Simulation summary

amorphous SiO₂ surface with an OH density of 4.1 nm⁻², reaction O-H* + HfCp(NMe2)3 → O-Hf(C5H5)(NMe2)2* + HNMe2 (HfCp(NMe2)3 = (cyclopentadienyl)tris(dimethylamido)hafnium) at a full inhibitor layer of (dimethylamino)trimethylsilane (bound by SiMe3(NMe2) + H* → SiC3H9* + C2H7N; 2.8 per nm²), lateral cell area 1.45 nm², under 10 Pa of gas / transition-state theory on optB88-vdW//r2SCAN+rVV10 (remark: not checked against measurements; a spectator ligand has slipped on or left its metal; from a constrained structure, not a true saddle; one patch of a glass that a learned potential made; the slab has a lower form; with estimated vibrations) / decadic logarithm of the reverse reaction rate constant, k in s⁻¹, at 250 °C 8.3
dissociation of adsorbed CH₃CH₂CHCH₂ into adsorbed CH₃CHCHCH₂ and H on Mo(110) / harmonic transition-state theory on optB88-vdW//rev-vdW-DF2 (remark: the same calculation in rev-vdW-DF2 missed its lab check on barriers) / log10 kf(200 °C) in s⁻¹ 10.4 / log10 kf(300 °C) in s⁻¹ 11.0 / log10 kf(400 °C) in s⁻¹ 11.5 / log₁₀(k_−1/s⁻¹), reverse step, per site with θ = 1 for each reacting adsorbate, T = 300 °C 5.8 / log10 of the reactive sticking coefficient at 300 °C 0.0
Cp adsorbed on Al/Sc-terminated Al3Sc(111) / RPBE//rev-vdW-DF2 (remark: the same calculation in rev-vdW-DF2 missed its lab check) / energy of formation from CH₄(g) and H₂(g) 5.83 eV
reaction TaS₂(g) + e⁻ → TaS⁺(g) + S(g) + 2e⁻ / ωB97M-V//ωB97X-D3(BJ) (remark: not checked against measurements; a ground state's spin is unsure) / thermochemical onset at 0 K 12.69 eV
interstitial Na atom in organosilicate glass (SiCOH) with one methyl per three Si atoms, q = 0, mean over supercells / r2SCAN meta-GGA (remark: not checked against measurements; the glass is a bond-switching model; charge or spin leaves the guest in some cells) / energy barrier to migrate 10 Å from the most stable site 0.47 eV
amorphous Ga-Zn-O with Ga:Zn = 1:5, Ga atom (neighbours O at 1.80, 1.84, 1.87 and 1.90 Å; nearest metal Zn at 2.69 Å; 2.67 Å from the defect) at an O vacancy holding two H (charge +1; as two H on metals; the missing O was bonded to 2 Ga and 1 Zn; nearest metals Ga at 1.7 Å, Zn at 1.8 Å, Ga at 2.9 Å, Zn at 3.5 Å and Zn at 3.5 Å) / r2SCAN meta-GGA (remark: a learned potential made the glass; this method's Ga and In couplings were 30 to 70% too small in two measured radicals; the isotropic part lacks core polarization; this form is never the stable one in HSE06) / isotropic hyperfine coupling a_iso of gallium-69 -33.2 MHz / ⁶⁹Ga principal hyperfine coupling (smallest in magnitude) -32.8 MHz / intermediate-magnitude ⁶⁹Ga A-tensor principal component -33.2 MHz / principal ⁶⁹Ga HFCC (largest in magnitude) -33.7 MHz
ZnEt2 adsorbed on bare α-Al2O3(0001), coverage 0.73 per nm², intact / rev-vdW-DF2//r2SCAN+rVV10 (remark: not checked against measurements; at best metastable, as a reacted form is lower in r2SCAN+rVV10) / adsorption energy E_ads (negative = exothermic) -1.74 eV
wurtzite AlN(0001) capacitor with short-circuited Au(111) electrodes, 8 cation layers thick, fcc Au strained to match the film, abrupt interfaces, single domain / self-consistent HSE06 on r2SCAN+rVV10 geometries (remark: the same calculation in HSE06 missed its lab check; the electrode is strained by up to 6.6%; a hybrid is unreliable in the metal) / electron Schottky barrier height with polarization pointing away from the interface 4.61 eV / EC − EF at the interface that the polarisation points towards 3.18 eV / Φp (P pointing away from the interface) 1.03 eV / φBp at the interface where P points from the film into the electrode 2.46 eV
one Bi atom on a substrate-free 1H-MoTe₂ single layer with an isolated Te vacancy in the upper atomic plane of Te, at its adsorption site for approach from above, sheet supercell of 62 atoms / r2SCAN+rVV10 / energy of the highest occupied state referenced to the atom-side vacuum level -5.03 eV / E_LUMO − E_vac (atom side) -4.79 eV
a-InGaZnO₄ (low density, 5.24 g/cc), Ga atom (neighbours O at 1.75, 1.77 and 1.79 Å; nearest metal Zn at 3.19 Å; 2.48 Å from the defect) at an O vacancy (charge +2; the missing O was bonded to 2 In and 1 Ga; nearest metals In at 2.4 Å, Ga at 2.5 Å, In at 2.6 Å, Ga at 3.2 Å and In at 3.4 Å) / HSE06 ΔSCF on r2SCAN geometries (remark: not checked against measurements; a learned potential made the glass; without the cell's charged background, about 0.2 eV higher per unit of positive charge) / XPS chemical shift ΔEb of the Ga 2p level relative to its mean in the defect-free film 1.79 eV
single Cr atom on suspended single-layer 1T-TiS₂ with one V_S in the top face / rev-vdW-DF2 on r2SCAN+rVV10 geometries (remark: not checked against measurements; assumes that the spin changes freely) / top-to-bottom penetration barrier (Eb) from the as-landed adsorbed state 0.95 eV / activation energy for passing through the sheet from below, starting from the landing site 1.48 eV
YNi₂P₂ (I4/mmm), r2SCAN-optimized geometry / PBEsol + Boltzmann transport with a constant mean free path (remark: the same calculation in r2SCAN missed its lab check) / 1/(e·abs(mean RH)) at 295 K 2.16 ×10²² cm⁻³ / μH(295 K) per nm of mean free path 1.91 cm²/(V s)